Calculated properties

(101) surface of α-cristobalite SiO$_2$ with 4.9 Q³ silanols per nm², reaction O-AlMe(OH)* + H2O → O-Al(OH)2* + CH4 (co-reactant's ligand exchange; following O-H* + AlMe3 → O-AlMe2* + CH4 and then O-AlMe2* + H2O → O-AlMe(OH)* + CH4; the grafted Al is bonded to one O and one OH of the surface), 1.63 nm² supercell by transition-state theory on RPBE//r2SCAN+rVV10 (remark: r2SCAN+rVV10 missed its lab check on barriers) → log_10 r for barrier crossing from the gas phase (r in s⁻¹ per unoccupied site, p = 1 Torr, T = 200 °C) -4.5, log_10 r for barrier crossing from the gas phase (r in s⁻¹ per unoccupied site, p = 1 Torr, T = 300 °C) -3.5, log_10 r for barrier crossing from the gas phase (r in s⁻¹ per unoccupied site, p = 1 Torr, T = 400 °C) -2.7, log10(k$_f$/s⁻¹) at 100 °C starting from the adsorbed pre-reaction complex -3.8, log10(k$_f$/s⁻¹) at 200 °C starting from the adsorbed pre-reaction complex -0.3, log10(k$_f$/s⁻¹) at 300 °C starting from the adsorbed pre-reaction complex 1.9